{"compound": "amorphous In-Ga oxide (In:Ga = 1:5)", "system": "O atom (bonded to 3 Ga at 1.83 to 2.04 Å) (the lower in coupling of 2 such), defect-free, quenched sample 3", "method": "LAK on r2SCAN geometries", "remark": "such values missed their lab check; a learned potential made the glass", "quadrupole coupling C_Q of ¹⁷O [MHz]": 5.13}
{"compound": "Ga2O3 with an amorphous structure", "system": "O atom (bonded to 3 Ga; 3.04 Å from the defect) at an O vacancy (charge +2; the missing O was bonded to 3 Ga; nearest metals Ga at 2.1 Å, Ga at 2.2 Å, Ga at 3.0 Å, Ga at 3.1 Å and Ga at 3.3 Å)", "method": "r²SCAN", "remark": "such values missed their lab check; a learned potential made the glass", "quadrupole coupling C_Q of ¹⁷O [MHz]": 3.84, "field-gradient asymmetry η": 0.60}
{"compound": "amorphous In-Ga-Zn oxide (In:Ga:Zn = 1:2:1)", "system": "O atom (bonded to 3 Ga at 1.87 to 1.89 Å), defect-free, quenched sample 6", "method": "LAK on r2SCAN geometries", "remark": "such values missed their lab check; a learned potential made the glass", "quadrupole coupling C_Q of ¹⁷O [MHz]": 5.92}
{"compound": "non-crystalline Ga-Zn oxide of metal composition Ga:Zn = 1:1", "system": "O atom (bonded to 1 Ga and 2 Zn at 1.83 to 1.98 Å), undefected host, quenched structure no. 4", "method": "LAK on r2SCAN geometries", "remark": "such values missed their lab check; a learned potential made the glass", "quadrupole coupling C_Q of ¹⁷O [MHz]": 4.54}
{"compound": "non-crystalline In-Ga oxide of metal composition In:Ga = 2:1", "system": "O atom (bonded to 4 In; 3.52 Å from the defect) at interstitial H (charge +1; as a hydroxyl; nearest metals In at 2.5 Å, In at 2.7 Å, In at 2.7 Å, In at 2.8 Å and In at 2.9 Å)", "method": "HSE06 on r2SCAN geometries", "remark": "such values missed their lab check; a learned potential made the glass", "quadrupole coupling C_Q of ¹⁷O [MHz]": -3.85}
{"compound": "In2O3 with an amorphous structure", "system": "O atom (bonded to 4 In; 3.40 Å from the defect) at an O vacancy (charge +2; the missing O was bonded to 4 In; nearest metals In at 2.2 Å, In at 2.6 Å, In at 2.7 Å, In at 2.8 Å and In at 3.6 Å)", "method": "LAK on r2SCAN geometries", "remark": "such values missed their lab check; a learned potential made the glass; includes a lasting rearrangement of the glass", "quadrupole coupling C_Q of ¹⁷O [MHz]": -1.90}
{"compound": "non-crystalline Ga-Zn oxide of metal composition Ga:Zn = 1:5", "system": "O atom (bonded to 3 Zn; 2.98 Å from the defect) at an O vacancy holding one H (charge -1; as H on metal; the missing O was bonded to 5 Zn; nearest metals Zn at 2.0 Å, Zn at 2.0 Å, Zn at 2.2 Å, Zn at 2.4 Å and Zn at 2.5 Å)", "method": "LAK on r2SCAN geometries", "remark": "such values missed their lab check; a learned potential made the glass; it may ionize in a larger cell; metals trap two of the electrons, and in HSE06 such forms are almost never as stable as charge +1", "quadrupole coupling C_Q of ¹⁷O [MHz]": 3.04}
{"compound": "amorphous In-Ga-Zn oxide (In:Ga:Zn = 2:1:3)", "system": "O atom (bonded to 3 In and 1 Zn; 3.04 Å from the defect) at an O vacancy holding one H (charge +1; as H on metal; the missing O was bonded to 2 In, 1 Ga and 1 Zn; nearest metals Ga at 1.7 Å, In at 2.2 Å, In at 2.5 Å, Zn at 2.5 Å and Ga at 3.2 Å)", "method": "HSE06 on r2SCAN geometries", "remark": "such values missed their lab check; a learned potential made the glass", "quadrupole coupling C_Q of ¹⁷O [MHz]": 3.02}